Computed values

1. ZrTiNbN3 (Imm2): DFT-PBEsol maximum first-shell bond length around titanium 2.197 Å
2. HfTi3O8 (C2/m), -1.5% uniaxial strain along [001]: DFT-PBE maximum first-shell bond length around titanium 2.036 Å, average transverse strain 0.536 %
3. TiGeSi₂N₄O₂ (P1), uniaxial [010] strain of -1%: DFT-PBEsol maximum first-shell bond length around titanium 1.921 Å, average transverse strain 0.221 %
4. Hf2ZrTiO8 (Pmm2), at 1.5 GPa: DFT-r2SCAN maximum first-shell bond length around titanium 1.965 Å, ΔV/V0 -0.851 %
5. BaHfTi₂O₇ (Imma), pressure: 12 GPa: DFT-r2SCAN maximum first-shell bond length around titanium 2.002 Å, ΔV/V0 -5.794 %
6. Hf2TiO6 (Immm): DFT-PBEsol maximum first-shell bond length around titanium 2.127 Å
7. Ti₅Mo₂C₃N₄ (Cm), (001)-plane biaxial strain: +3%: DFT-PBEsol maximum first-shell bond length around titanium 2.209 Å, relative change in the (001) interplanar spacing -1.901 %
8. Ti₄MoAl₃ (Cm), (100)-plane biaxial strain: -1%: DFT-r2SCAN maximum first-shell bond length around titanium 2.993 Å, relative change in the (100) interplanar spacing 0.989 %